First-principles data

Task: estimate the r2SCAN meta-GGA result for an In atom (bonded to 4 O; to 5 O without the defect; 2.49 Å from the defect) at an O vacancy (charge 0; the missing O was bonded to 4 In; nearest metals In at 2.0 Å, In at 2.1 Å, In at 2.5 Å, In at 2.5 Å and Ga at 3.5 Å) in low-density a-InGaZnO4 model with ρ = 5.53 g·cm⁻³ (remark: such values missed their lab check, which had only other elements; a learned potential made the glass).
Answer: QCC C_Q for In-115 283 MHz and asymmetry ηQ of the quadrupole coupling tensor 0.23

Q: What does HSE06 on r2SCAN geometries give for an In atom (bonded to 5 O; 3.94 Å from the defect) at interstitial H (charge -1; as a hydroxyl; nearest metals Zn at 2.4 Å, Ga at 2.9 Å, In at 2.9 Å, In at 2.9 Å and In at 3.0 Å) in amorphous In-Ga-Zn-O (In:Ga:Zn = 2:1:1) (remark: such values missed their lab check, which had only other elements; a learned potential made the glass; it may ionize in a larger cell; metals trap two of the electrons, and in HSE06 such forms are almost never as stable as charge +1)?
A: The QCC C_Q for In-115 is -341 MHz.

Q: What does LAK on r2SCAN geometries give for an In atom (bonded to 6 O at 2.06 to 2.45 Å) (the higher in coupling of 2 such) in amorphous In-Ga-Zn-O (In:Ga:Zn = 2:2:1) (non-defective cell, melt-quench realization 6) (remark: such values missed their lab check, which had only other elements; a learned potential made the glass)?
A: The QCC C_Q for In-115 is 339 MHz.

Q: What does HSE06 on r2SCAN geometries give for an In atom (bonded to 6 O; 2.66 Å from the defect) at interstitial H (charge +1; as a hydroxyl; nearest metals In at 2.4 Å, In at 2.7 Å, In at 2.8 Å, In at 2.9 Å and In at 3.3 Å) in amorphous In-Zn mixed oxide with a molar In-to-Zn ratio of 2:1 (remark: such values missed their lab check, which had only other elements; a learned potential made the glass; the sign means little, as η is near 1)?
A: The QCC C_Q for In-115 is 199 MHz.

Q: What does HSE06 on r2SCAN geometries give for an In atom (bonded to 5 O at 2.08 to 2.19 Å) in amorphous In-Ga-Zn-O (In:Ga:Zn = 10:1:1) (non-defective cell, melt-quench realization 1) (remark: such values missed their lab check, which had only other elements; a learned potential made the glass)?
A: The QCC C_Q for In-115 is 187 MHz.

Q: What does LAK on r2SCAN geometries give for an In atom (with a share of the trapped electrons; neighbours O at 2.16, 2.17 and 2.25 Å; nearest metal In at 2.93 Å; 4.36 Å from the defect) at interstitial H (charge -1; as a hydroxyl; nearest metals Zn at 2.5 Å, In at 2.6 Å, In at 2.7 Å, Zn at 2.8 Å and In at 2.8 Å) in amorphous In-Zn oxide (In:Zn = 1:1) (remark: such values missed their lab check, which had only other elements; a learned potential made the glass; it may ionize in a larger cell; metals trap two of the electrons, and in HSE06 such forms are almost never as stable as charge +1; includes a lasting rearrangement of the glass)?
A: The QCC C_Q for In-115 is 241 MHz and the asymmetry ηQ of the quadrupole coupling tensor is 0.74.

Task: estimate the HSE06 on r2SCAN geometries result for an In atom (bonded to 5 O; 3.86 Å from the defect) at an O vacancy (charge 0; the missing O was bonded to 4 In; nearest metals In at 1.9 Å, In at 2.1 Å, In at 2.2 Å, Ga at 3.3 Å and In at 3.6 Å) in amorphous In-Ga oxide (In:Ga = 1:2) (remark: such values missed their lab check, which had only other elements; a learned potential made the glass).
Answer: QCC C_Q for In-115 -168 MHz

Task: estimate the r2SCAN meta-GGA result for an In atom (with a share of the trapped electrons; neighbours O at 2.09, 2.27 and 2.37 Å; nearest metal Zn at 2.74 Å; 2.63 Å from the defect) at interstitial H (charge -1; as a hydroxyl; nearest metals Zn at 2.5 Å, Zn at 2.5 Å, In at 2.6 Å, In at 2.9 Å and In at 3.0 Å) in amorphous In-Ga-Zn-O (In:Ga:Zn = 4:2:3) (remark: such values missed their lab check, which had only other elements; a learned potential made the glass; it may ionize in a larger cell; metals trap two of the electrons, and in HSE06 such forms are almost never as stable as charge +1).
Answer: QCC C_Q for In-115 -418 MHz and asymmetry ηQ of the quadrupole coupling tensor 0.38

Task: estimate the r2SCAN meta-GGA result for an In atom (bonded to 5 O; 3.86 Å from the defect) at an O vacancy (charge +2; the missing O was bonded to 2 In, 1 Ga and 1 Zn; nearest metals Zn at 1.9 Å, Ga at 2.0 Å, In at 2.4 Å, In at 2.6 Å and Ga at 3.3 Å) in amorphous In-Ga-Zn-O (In:Ga:Zn = 2:1:2) (remark: such values missed their lab check, which had only other elements; a learned potential made the glass).
Answer: QCC C_Q for In-115 255 MHz and asymmetry ηQ of the quadrupole coupling tensor 0.86

Q: What does LAK on r2SCAN geometries give for an In atom (bonded to 5 O; to 6 O without the defect; 2.65 Å from the defect) at an O vacancy holding two H (charge +2; as one H on metal and a hydroxyl; the missing O was bonded to 2 In and 2 Zn; nearest metals Zn at 2.0 Å, In at 2.1 Å, In at 2.6 Å, Zn at 3.0 Å and Zn at 3.0 Å) in amorphous In-Zn mixed oxide with a molar In-to-Zn ratio of 1:2 (remark: such values missed their lab check, which had only other elements; a learned potential made the glass)?
A: The QCC C_Q for In-115 is -248 MHz.

Task: estimate the r2SCAN meta-GGA result for an In atom (bonded to 6 O; 2.53 Å from the defect) (the lower in coupling of 2 such) at interstitial H (charge +1; as a hydroxyl; nearest metals In at 2.5 Å, In at 2.5 Å, In at 3.0 Å, In at 3.0 Å and In at 3.0 Å) in amorphous In-Ga-Zn-O (In:Ga:Zn = 5:1:3) (remark: such values missed their lab check, which had only other elements; a learned potential made the glass).
Answer: QCC C_Q for In-115 -222 MHz and asymmetry ηQ of the quadrupole coupling tensor 0.50

Q: What does HSE06 on r2SCAN geometries give for an In atom (bonded to 6 O; 3.30 Å from the defect) at an O vacancy (charge +2; the missing O was bonded to 4 In; nearest metals In at 2.5 Å, In at 2.6 Å, In at 2.6 Å, In at 2.8 Å and In at 3.3 Å) in amorphous In2O3 (a-In2O3) (remark: such values missed their lab check, which had only other elements; a learned potential made the glass; the sign means little, as η is near 1)?
A: The QCC C_Q for In-115 is -162 MHz.

Q: What does LAK on r2SCAN geometries give for an In atom (bonded to 5 O; 3.19 Å from the defect) at interstitial H (charge -1; as a hydroxyl; nearest metals Zn at 2.3 Å, Zn at 2.5 Å, Zn at 2.6 Å, In at 2.9 Å and Zn at 2.9 Å) in amorphous In-Ga-Zn-O (In:Ga:Zn = 1:1:2) (remark: such values missed their lab check, which had only other elements; a learned potential made the glass; it may ionize in a larger cell; metals trap two of the electrons, and in HSE06 such forms are almost never as stable as charge +1; includes a lasting rearrangement of the glass)?
A: The QCC C_Q for In-115 is 219 MHz.

Task: estimate the r2SCAN with semicore states result for an In atom (bonded to 5 O at 2.08 to 2.63 Å) in amorphous In-Ga-Zn-O (In:Ga:Zn = 1:3:6) (non-defective cell, melt-quench realization 2) (remark: such values missed their lab check, which had only other elements; a learned potential made the glass).
Answer: QCC C_Q for In-115 278 MHz

Q: What does HSE06 on r2SCAN geometries give for an In atom (bonded to 5 O; 3.47 Å from the defect) at an O vacancy (charge +2; the missing O was bonded to 1 In and 2 Ga; nearest metals Ga at 2.3 Å, Ga at 2.3 Å, Ga at 2.6 Å, Ga at 2.8 Å and In at 3.1 Å) in amorphous In-Ga mixed oxide with a molar In-to-Ga ratio of 1:1 (remark: such values missed their lab check, which had only other elements; a learned potential made the glass)?
A: The QCC C_Q for In-115 is 221 MHz.

Task: estimate the HSE06 on r2SCAN geometries result for an In atom (with a share of the trapped electrons; neighbours O at 2.08, 2.18, 2.20 and 2.32 Å; nearest metal Zn at 3.10 Å; 3.29 Å from the defect) at an O vacancy holding one H (charge -1; as H on metal; the missing O was bonded to 4 Zn; nearest metals Zn at 1.9 Å, Zn at 2.1 Å, Zn at 2.1 Å, Zn at 2.8 Å and Zn at 3.0 Å) in amorphous In-Ga-Zn-O (In:Ga:Zn = 1:1:4) (remark: such values missed their lab check, which had only other elements; a learned potential made the glass; it may ionize in a larger cell; metals trap two of the electrons, and in HSE06 such forms are almost never as stable as charge +1).
Answer: QCC C_Q for In-115 -263 MHz and asymmetry ηQ of the quadrupole coupling tensor 0.42

Q: What does HSE06 on r2SCAN geometries give for an In atom (with a share of the trapped electrons; neighbours O at 2.10, 2.15, 2.18 and 2.33 Å; nearest metal In at 3.04 Å; 5.82 Å from the defect) at interstitial H (charge -1; as a hydroxyl; nearest metals Ga at 2.4 Å, In at 2.6 Å, In at 2.7 Å, In at 2.8 Å and In at 3.2 Å) in amorphous In-Ga-Zn oxide (In:Ga:Zn = 4:1:1) (remark: such values missed their lab check, which had only other elements; a learned potential made the glass; metals trap two of the electrons, and in HSE06 such forms are almost never as stable as charge +1; includes a lasting rearrangement of the glass)?
A: The QCC C_Q for In-115 is 290 MHz and the asymmetry ηQ of the quadrupole coupling tensor is 0.28.

Q: What does LAK on r2SCAN geometries give for an In atom (bonded to 5 O; 3.76 Å from the defect) at an O vacancy holding one H (charge -1; as H on metal; the missing O was bonded to 4 Zn; nearest metals Zn at 1.8 Å, Zn at 1.9 Å, Zn at 2.4 Å, Zn at 2.6 Å and Zn at 3.2 Å) in amorphous In-Zn mixed oxide with a molar In-to-Zn ratio of 1:5 (remark: such values missed their lab check, which had only other elements; a learned potential made the glass; it may ionize in a larger cell; metals trap two of the electrons, and in HSE06 such forms are almost never as stable as charge +1)?
A: The QCC C_Q for In-115 is -108 MHz.

Q: What does LAK on r2SCAN geometries give for an In atom (bonded to 6 O; 3.84 Å from the defect) at interstitial H (charge -1; as H on metal; nearest metals Zn at 1.6 Å, Zn at 1.7 Å, In at 2.6 Å, In at 2.7 Å and In at 3.5 Å) in amorphous In-Ga-Zn oxide (In:Ga:Zn = 3:1:1) (remark: such values missed their lab check, which had only other elements; a learned potential made the glass; usually not the lowest form at this charge; includes a lasting rearrangement of the glass)?
A: The QCC C_Q for In-115 is 170 MHz.

Q: What does LAK on r2SCAN geometries give for an In atom (bonded to 6 O; 2.70 Å from the defect) at an O vacancy holding two H (charge +2; as one H on metal and a hydroxyl; the missing O was bonded to 2 Ga and 1 Zn; nearest metals Ga at 1.7 Å, Zn at 1.9 Å, Ga at 2.5 Å, Ga at 3.1 Å and In at 3.5 Å) in amorphous In-Ga-Zn-O (In:Ga:Zn = 1:3:2) (remark: such values missed their lab check, which had only other elements; a learned potential made the glass)?
A: The QCC C_Q for In-115 is 269 MHz.

Q: What does r2SCAN meta-GGA give for an In atom (bonded to 5 O; 2.92 Å from the defect) at an O vacancy (charge 0; the missing O was bonded to 3 In and 1 Zn; nearest metals Zn at 1.6 Å, In at 1.9 Å, In at 2.5 Å, In at 2.9 Å and In at 3.1 Å) in amorphous In-Ga-Zn-O (In:Ga:Zn = 3:1:2) (remark: such values missed their lab check, which had only other elements; a learned potential made the glass; it may ionize in a larger cell)?
A: The QCC C_Q for In-115 is 279 MHz and the asymmetry ηQ of the quadrupole coupling tensor is 0.61.

Q: What does r2SCAN meta-GGA give for an In atom (bonded to 6 O at 2.08 to 2.44 Å) in amorphous In-Ga-Zn-O (In:Ga:Zn = 5:1:6) (non-defective cell, melt-quench realization 1) (remark: such values missed their lab check, which had only other elements; a learned potential made the glass)?
A: The QCC C_Q for In-115 is -204 MHz and the asymmetry ηQ of the quadrupole coupling tensor is 0.33.

Q: What does HSE06 on r2SCAN geometries give for an In atom (bonded to 6 O; to 5 O without the defect; 2.64 Å from the defect) at an O vacancy holding one H (charge +1; as H on metal; the missing O was bonded to 3 In and 1 Ga; nearest metals In at 1.9 Å, In at 2.5 Å, In at 2.6 Å, Ga at 2.7 Å and Zn at 3.0 Å) in amorphous In-Ga-Zn-O (In:Ga:Zn = 1:2:1) (remark: such values missed their lab check, which had only other elements; a learned potential made the glass; includes a lasting rearrangement of the glass; the sign means little, as η is near 1)?
A: The QCC C_Q for In-115 is -204 MHz.

Q: What does HSE06 on r2SCAN geometries give for an In atom (bonded to 5 O at 2.08 to 2.22 Å) in amorphous In-Ga-Zn-O (In:Ga:Zn = 1:4:1) (non-defective cell, melt-quench realization 2) (remark: such values missed their lab check, which had only other elements; a learned potential made the glass)?
A: The QCC C_Q for In-115 is -214 MHz.